formula	space group	system	method	result
silver gallium sulfide AgGa$_{5}$S$_{8}$	P$\bar{4}$	-	hybrid DFT (HSE06)	high-frequency dielectric constant ε$_{∞}$ 5.61; lowest Γ-point optical vibrational wavenumber 57 cm⁻¹; highest zone-centre vibrational frequency including the LO shift 417 cm⁻¹
aluminum bismuth arsenide Al$_{2}$BiAs	P$\bar{4}$m2	-	r²SCAN+rVV10	formation energy -0.23 eV/atom
Ta$_{4}$Mo intermetallic	I4/m	-	DFT (r2SCAN)	shear modulus of elasticity 72 GPa; modulus of elasticity in tension 194 GPa
Ni$_{2}$SbTe	P$\bar{6}$m2	-	r²SCAN+rVV10	formation energy -0.22 eV/atom
iron cobalt silicide Fe$_{2}$Co$_{3}$Si	Cmmm	-	r²SCAN, with independent particles	imaginary refractive index k of the film at 193 nm 1.72; thin-film refractive index (n) at λ = 193 nm 1.88; thickness giving an optical density (OD) of 3 at a wavelength of 193 nm 62 nm
FeAlTiO5	Cmc21	gap: HSE06, wavelength: 589, thickness: 500	r²SCAN+U	computed Kane energy at the minimum direct band gap 0.01 eV
AlCuTeS	Cc	-	r²SCAN+rVV10	lattice thermal conductivity κ$_{a}$ at room temperature from r2SCAN BTE calculations 7.35 W/m-K; lattice thermal conductivity along the b axis at room temperature (BTE, r2SCAN) 6.75 W/m-K; κ$_{L}$ along c at room temperature (r2SCAN-BTE) 8.31 W/m-K; mean free path above which phonons carry half of the heat at room temperature (Boltzmann transport, r²SCAN) 188.7 nm; isotopically pure average lattice thermal conductivity at room temperature (r2SCAN, BTE) 7.68 W/m-K; four-phonon scattering fraction for heat-carrying modes at room temperature from the Boltzmann transport equation with r2SCAN 10.9 %
Na$_{2}$Mg$_{2}$S$_{3}$O$_{12}$	C2/c	-	hybrid DFT (HSE06)	computed minimum direct energy gap 7.47 eV
zinc aluminum oxide ZnAl$_{5}$O$_{8}$	F$\bar{4}$3m	-	DFT (PBEsol)	formation energy -2.67 eV/atom
indium gallium telluride InGaTe	P3m1	-	hybrid DFT (HSE06)	formation energy -0.18 eV/atom
CaIn$_{7}$ intermetallic	Fm$\bar{3}$m	-	DFT (r2SCAN)	formation energy -0.19 eV/atom
orthorhombic silicon diarsenide	-	-	r²SCAN+D4	compression modulus 25 GPa
CuSb	P63/mmc	(11-21) surface	r²SCAN+rVV10	work function Φ 4.57 eV
HfOS (hafnium oxysulfide)	P2$_{1}$3	-	HSE06 with spin-orbit coupling where it matters, over all directions	effective mass of electrons 1.23 m₀
PrTiN2	Pmmn	-	isotropic Eliashberg theory in r²SCAN	isotropic Eliashberg T$_{c}$ (r2SCAN, SOC-corrected where applicable) 12.0 K
lithium titanium sulfide Li$_{8}$TiS$_{6}$	P6$_{3}$cm	-	hybrid DFT (HSE06)	computed minimum direct energy gap 3.55 eV